First-principles data

Task: estimate the scalar-relativistic CCSD(T) result for an isolated pair of neutral Ca and I atoms (lowest electronic state found, relative to the separate atoms) (remark: not checked against measurements).
Answer: interaction energy at a separation of 2.2 Å -0.030 eV and interaction energy at a separation of 2.4 Å -1.855 eV

Task: estimate the r²SCAN+rVV10//rev-vdW-DF2 result for the reaction Ru(C6H6)(chd)* → Ru(cyclo[CCHCHCHCHCH])(chd)* + H* on Ru(0001) precovered with 7.5 O per nm² (1.59 nm² cell, chd: 1,3-cyclohexadiene) (remark: the same calculation in rev-vdW-DF2 missed its lab check on clean surfaces' barriers; the barrier may be too high, as the path starts above the reactants' lowest state; any barrier to entering the layer is left out).
Answer: apparent activation energy relative to the gas-phase reactant -0.72 eV

Q: What does r²SCAN ΔSCF on r²SCAN+rVV10 geometries give for a Si atom (in C7H9O2Si; bonded to 2 O and C, and to O of the surface) of the adsorbed product of the step O-SiPh(OMe)2* + H2O → O-SiPh(OH)(OMe)* + MeOH (earlier: SiPh(OMe)3 binds at O-H and loses OMe as MeOH) on non-crystalline SiO<sub>2</sub> carrying 4.1 OH per nm² of surface (coverage = 0.69/nm2) (remark: not checked against measurements; one small patch, and a learned potential made the glass; the surface is metastable, as it has a lower form; the product may have lower forms)?
A: The core-level Si 2p3/2 binding-energy shift (relative to Si bonded to 3 O and C in gaseous SiPh(OMe)3) is 0.88 eV, the initial-state part of the Si 2p3/2 shift (relative to Si bonded to 3 O and C in gaseous SiPh(OMe)3) is 1.40 eV and the final-state (screening) part of the Si 2p3/2 shift (relative to Si bonded to 3 O and C in gaseous SiPh(OMe)3) is -0.52 eV.

Q: What does r²SCAN give for an O atom (bonded to 4 In; 2.85 Å from the defect) at interstitial H (charge -1; as a hydroxyl; nearest metals In at 2.4 Å, In at 2.6 Å, In at 2.6 Å, In at 2.9 Å and In at 3.0 Å) in amorphous In-Zn oxide (In:Zn = 5:1) (remark: such values missed their lab check; a learned potential made the glass; it may ionize in a larger cell; metals trap two of the electrons, and in HSE06 such forms are almost never as stable as charge +1; includes a lasting rearrangement of the glass)?
A: The ¹⁷O quadrupole coupling constant (C_Q) is -2.55 MHz and the asymmetry parameter η of the electric field gradient tensor is 0.56.

Task: estimate the HSE06 result for Al<sub>Si</sub>–B<sub>Si</sub> in Si (most stable geometry for each charge state).
Answer: relaxation volume for q = -1, E<sub>F</sub> at the VBM -11.9 Å^3, relaxation volume for q = -1, E<sub>F</sub> at the CBM -9.0 Å^3, strain derivative of the defect formation energy, dE_f/dε, for biaxial tension in the (001) plane, q = -1, E<sub>F</sub> at the VBM 91 meV/%, lowest slope of formation energy vs. tensile strain among defect orientations, uniaxial stress along [110], charge -1, Fermi level at the valence band maximum 24 meV/% and strain coefficient of the formation energy (tension positive) for uniaxial loading along [110] with free lateral relaxation, most positive over orientations, charge -1, Fermi level at E<sub>V</sub> 61 meV/%

Task: estimate the HSE06 result for N on O's site in amorphous In-Ga-Zn oxide (In:Ga:Zn = 2:2:1) (at an O site originally bonded to Zn at 1.91 Å, In at 2.14 Å, In at 2.18 Å, In at 2.25 Å) (remark: a learned potential made the glass; not checked against measurements, and a related check on crystals missed; a single hole may be bound too weakly; one site in one model).
Answer: E<sub>c</sub> − ε(0/+) 0.86 eV, E<sub>c</sub> − ε(−/0) 0.58 eV, ε(0/+) − E<sub>v</sub> 1.73 eV and ε(−/0) − E<sub>v</sub> 2.00 eV

Task: estimate the PBE0-D3(BJ)//ωB97X-D3(BJ) result for the gas-phase reaction e + Co(OAc)<sub>2</sub> → Co(OAc) + OAc⁺ + 2e with rearrangement of the cation (remark: not checked against measurements).
Answer: thermochemical threshold at 0 K 12.61 eV

Task: estimate the scalar-relativistic LDA result for an isolated pair of neutral He and Li atoms (lowest electronic state found, relative to the separate atoms) (remark: not checked against measurements).
Answer: interaction energy at a separation of 0.6 Å 22.06 eV, interaction energy at a separation of 0.7 Å 13.57 eV, interaction energy at a separation of 0.8 Å 8.356 eV, interaction energy at a separation of 0.9 Å 5.152 eV, interaction energy at a separation of 1 Å 3.194 eV and interaction energy at a separation of 1.1 Å 2.003 eV

Q: What does HSE06 ΔSCF on r²SCAN geometries give for C<sub>O</sub>–F<sub>O</sub> in ordered Hf<sub>0.5</sub>Zr<sub>0.5</sub>O<sub>2</sub> (space group Pc, monoclinic) (polar orthorhombic phase, Hf and Zr in alternate (001) planes, charge -1, on the O site with 2 Hf at 2.12 to 2.24 Å and 2 Zr at 2.15 to 2.26 Å and the O site with 2 Zr at 2.03 to 2.16 Å and 1 Hf at 2.13 Å, atom: C with 2 Zr at 2.10 to 2.15 Å, 2 Hf at 2.11 to 2.15 Å, 1 F at 2.59 Å and 2 O at 2.64 to 2.66 Å, part of the defect) (remark: such values missed their lab check)?
A: The C 1s core-level binding energy shift relative to substitutional C on the O site in charge state -2 is 0.26 eV.

Q: What does ωB97M-V without VV10//ωB97X-D3(BJ) give for gaseous MgH(OMe) (name: hydrido(methoxo)magnesium) (remark: not checked against measurements)?
A: The average static electronic dipole polarizability is 6.75 Å^3.

Task: estimate the rev-vdW-DF2 result for the band of the antisymmetric Mo-O stretch of O bonded to Mo (mixed with the twist of NH2 bonded to Al and Mo; one mode per cell) at the reacting site after the step N-H* + MoO2Cl2 → N-MoO2Cl* + HCl on AlN(10-10) surface with each top-layer Al capped by one NH<sub>2</sub> and each top-layer N by one H (0.9 nm² supercell) (remark: the product may have lower forms).
Answer: harmonic vibrational frequency 864 cm^-1

Q: What does RPBE on r²SCAN geometries give for Nb replacing Hf at the I<sub>2</sub> fault, (0001) plane, in Hf (space group P6<sub>3</sub>/mmc, hexagonal) (remark: not checked against measurements)?
A: The segregation energy at the site closest to the fault plane (negative = bound) is -0.144 eV.

Q: What does r²SCAN+rVV10 give for the etch step (*N)2(*NH)SiF + HF(g) → (*N)2SiF2···*NH2 (HF adding across the Si-N back bond (to *NH); biaxially strained by -2%) on β-Si<sub>3</sub>N<sub>4</sub>(0001) slab capped with 6.0 NH<sub>2</sub>/nm² and 6.0 NH/nm² (1.44 nm² supercell)?
A: The outward supercell dipole with surface-bound products minus that of the starting surface is -0.15 e Å.

Q: What does PBE0-D3(BJ)//ωB97X-D3(BJ) give for SnCl<sub>4</sub> + SiHCl<sub>3</sub> → Sn(SiCl<sub>3</sub>)Cl<sub>3</sub> + HCl (silylation, gas phase) (remark: not checked against measurements)?
A: The H(TS) − H(separated reactants) at 298 K on the singlet (S = 0) surface is 193.3 kJ/mol.

Task: estimate the RPBE//rev-vdW-DF2 result for the bond-breaking step MoF<sub>6</sub>* → MoF<sub>5</sub>* + fluorine adatom on molybdenum (110) with a preadsorbed NH density of 10.7 nm⁻² (1.12 nm² surface supercell) (remark: any barrier to entering the layer is left out; DFT didn't follow the whole path).
Answer: apparent activation energy relative to the gas-phase reactant 0.23 eV

Task: estimate the r²SCAN result for In1 Sb1 (space group F-43m, cubic) (under uniaxial tension along [110], all other stress components relaxed).
Answer: true stress in tension at 1% strain 0.59 GPa, true stress in tension at 2.5% strain 1.43 GPa, true stress in tension at 5% strain 2.68 GPa, true stress in tension at 7.5% strain 3.81 GPa, true stress in tension at 10% strain 4.74 GPa and true stress in tension at 12.5% strain 5.51 GPa

Task: estimate the HSE06 (relaxed in HSE06) result for interstitial O in amorphous In-Ga-Zn oxide (In:Ga:Zn = 1:2:1) (mean over sites) (remark: a learned potential made the glass; not checked against measurements, and a related check on crystals missed).
Answer: effective electron–electron correlation energy U -0.97 eV

Task: estimate the HSE06 on r²SCAN geometries result for an O atom (bonded to 1 Ga and 2 Zn; to 1 In, 1 Ga and 2 Zn without the defect; 3.33 Å from the defect) at interstitial H (charge -1; as H on metal; nearest metals In at 1.7 Å, Zn at 2.7 Å, In at 2.7 Å, Zn at 3.9 Å and Ga at 3.9 Å) in low-density amorphous InGaZnO<sub>4</sub> (5.53 g/cm³) (remark: such values missed their lab check; a learned potential made the glass; usually not the lowest form at this charge; includes a lasting rearrangement of the glass).
Answer: ¹⁷O quadrupole coupling constant (C_Q) 3.09 MHz

Task: estimate the RPBE//rev-vdW-DF2 result for (CH3)3CNH2 adsorbed on Co(0001) (remark: the same calculation in rev-vdW-DF2 missed its lab check).
Answer: E<sub>ads</sub> (negative if bound) -0.12 eV and formation energy taking CH<sub>4</sub>(g), NH<sub>3</sub>(g) and H<sub>2</sub>(g) as reference states 3.21 eV

Task: estimate the r²SCAN result for an O atom (bonded to 1 In, 1 Ga and 2 Zn at 1.88 to 2.53 Å) in non-crystalline In–Ga–Zn oxide with [In]:[Ga]:[Zn] = 5:1:6 (defect-free quenched configuration #3) (remark: such values missed their lab check; a learned potential made the glass).
Answer: ¹⁷O quadrupole coupling constant (C_Q) 3.28 MHz and asymmetry parameter η of the electric field gradient tensor 0.52

Task: estimate the r²SCAN on r²SCAN+rVV10 geometries result for a C atom (bonded to 3 H and N; one of 8 alike) of gaseous tetrakis(dimethylamido)tin (Sn(NMe2)4) (isolated molecule).
Answer: ground-state q<sub>Bader</sub>(C) 0.36 e and Bader charge of C with the core hole (hole charge included) -0.76 e

Q: What does rev-vdW-DF2//r²SCAN+rVV10 give for the reaction MoO2Cl2 → MoO2Cl* + Cl* at a full inhibitor layer of ethanol (bound by EtOH → C2H5O* + ½ H2; 4.7 per nm²) on bare Cu(111) surface (1.48 nm² surface unit cell) (remark: not checked against measurements)?
A: The transition-state energy referenced to the reactants at infinite separation is -1.42 eV, the activation energy E<sub>a</sub> referenced to the adsorbed state is -0.05 eV, the inhibitor-induced shift in transition-state energy (inhibited minus uninhibited surface, each at its best site) is -0.67 eV and the reaction energy to the adsorbed products, relative to the separated reactants is -1.59 eV.

Task: estimate the HSE06 on r²SCAN+rVV10 geometries result for a free-standing (010) slab of nonpolar orthorhombic (Pbcn) ZrO<sub>2</sub> with 6 cation layers (indexing cell: 5.0 × 5.6 × 5.2 Å, adsorbates: none) (remark: not checked against measurements; the Pbcn crystal isn't quite a minimum; the film left that phase as it relaxed, and what it became depends on the search).
Answer: slab energy in excess of the bulk crystal divided by the total area of both surfaces 1.269 J/m^2, relative energy with the bulk monoclinic (P21/c) phase set to zero 456.3 meV per cation and vacuum-level difference ΔE<sub>vac</sub> between the two sides (absolute value) 0.00 eV

Task: estimate the r²SCAN+rVV10 result for nonpolar orthorhombic Pbcn Hf<sub>0.5</sub>Zr<sub>0.5</sub>O<sub>2</sub> co-doped with 6.25% Nb on the cation sublattice and 3.12% N on the anion sublattice (unstressed, disorder represented by a single Hf<sub>15</sub>Zr<sub>15</sub>Nb<sub>2</sub>O<sub>62</sub>N<sub>2</sub> quasirandom cell).
Answer: mean q<sub>B</sub>(Nb) 2.75 e, mean q<sub>B</sub>(Hf) 2.73 e, mean q<sub>B</sub>(Zr) 2.70 e, mean q<sub>B</sub>(O) -1.35 e and mean q<sub>B</sub>(N) -1.54 e

Task: estimate the LDA on r²SCAN geometries result for the antiphase boundary on (110) in BN (space group F-43m) (after sliding sideways from the ideal structure, under 2% tensile biaxial strain in the plane) (remark: not checked against measurements).
Answer: fault energy per unit area 5656 mJ/m²

Task: estimate the rev-vdW-DF2 result for bilayer 1T-HfS<sub>2</sub> with antiparallel AbC–CbA stacking order (stacking listed bottom to top, anions in uppercase) (remark: not checked against measurements; sensitive to the choice of valence shells).
Answer: E<sub>tot</sub> − E<sub>tot</sub>(AbC AcB stacking) 59.33 meV per unit cell and interlayer distance between facing atomic planes 3.492 Å

Task: estimate the rev-vdW-DF2 result for atomic H adsorbed on Ir(111) precovered with 5.0 P per nm² (1.61 nm² cell).
Answer: nearest-neighbour H_ads–Ir_surf distance 1.60 Å

Q: What does DD-PBE0 give for interstitial O in amorphous In-Ga-Zn oxide (In:Ga:Zn = 4:2:3) (at a site where it rests at charge 0 as a peroxide ion, with O bonded to Zn at 1.91 Å, In at 2.18 Å, and O bonded to In at 2.22 Å, In at 2.28 Å, In at 2.31 Å, Fermi level at the conduction band minimum, against ½O2) (remark: a learned potential made the glass; not checked against measurements, and a related check on crystals missed; one site in one model)?
A: The E^f (q = 0) is 1.03 eV and the E^f (q = -2) is -1.88 eV.

Q: What does PBEsol give for Ge2 Ir3 La1 (space group P6/mmm, hexagonal) (after r2SCAN structural relaxation)?
A: The Fermi velocity averaged over the Fermi surface is 8.20 ×10⁵ m/s.

Task: estimate the HSE06 on r²SCAN geometries result for an O atom (bonded to 1 In, 2 Ga and 1 Zn; 3.09 Å from the defect) at interstitial H (charge +1; as a hydroxyl; nearest metals Ga at 2.6 Å, Zn at 2.6 Å, Ga at 2.6 Å, Ga at 2.9 Å and Ga at 3.3 Å) in non-crystalline In–Ga–Zn oxide with [In]:[Ga]:[Zn] = 2:3:1 (remark: such values missed their lab check; a learned potential made the glass).
Answer: ¹⁷O quadrupole coupling constant (C_Q) -2.69 MHz

Task: estimate the optB88-vdW//rev-vdW-DF2 result for CHCN adsorbate on CoSi<sub>2</sub>(111), Si-terminated (remark: the same calculation in rev-vdW-DF2 missed its lab check).
Answer: formation energy taking CH<sub>4</sub>(g), NH<sub>3</sub>(g) and H<sub>2</sub>(g) as reference states 3.50 eV

Q: What does r²SCAN+rVV10 give for the ligand transfer F* + SiCl(CH3)3 → Cl* + SiF(CH3)3, which hands Cl to a top Zr atom (originally bonded to 6 F) on β-ZrF4(100) (1.54 nm² cell) (remark: not checked against measurements)?
A: The pre-reaction adsorption energy, negative for a bound state is -1.05 eV, the reaction energy from the separated reactants to the separated products is -0.14 eV, the ΔE<sub>rxn</sub> (separated reactants → adsorbed products, before desorption) is -1.02 eV and the ΔE<sub>des</sub> of the gaseous product is 0.88 eV.